DFT results

La3RhNTe (P2_1/m) by r2SCAN+rVV10 => free-carrier plasma frequency 2.15 eV, vF,rms 3.24 ×10⁵ m/s, ρλ 37.5 ×10⁻¹⁶ Ω m², plasma frequency along the direction where it is lowest 1.32 eV, largest principal plasma frequency 2.66 eV, best-axis ρλ 26.1 ×10⁻¹⁶ Ω m²
Tl2Cu2ThTe4 (C2/m) by r2SCAN+rVV10 => electron band mass 0.58 mₑ
CrNi14Al (P4/mmm) by r²SCAN => EFG tensor eigenvalue Vzz for Cr -0.24 ×10²¹ V/m², asymmetry parameter of the electric field gradient at Cr 0.00, Cr quadrupolar coupling constant CQ (absolute value) 0.882 MHz, highest nuclear quadrupole resonance frequency of chromium 0.441 MHz, EFG tensor eigenvalue Vzz for Al -0.03 ×10²¹ V/m²
ErMoO4Br (P-1) by r²SCAN => electron m* at 14° relative to [1−11] 1.6 mₑ, electron m* at 16° relative to [110] 2.1 mₑ, electron m* at 14° relative to [011] 2.4 mₑ